DFT results

- La8Si5Bi [I-4]: DFT (r2SCAN) Bi 6s orbital occupancy per atom 1.5, occupied Bi 6s band center relative to the Fermi level -10.88 eV, Bi 6p orbital occupancy per atom 3.6, occupied Bi 6p band center relative to the Fermi level -2.45 eV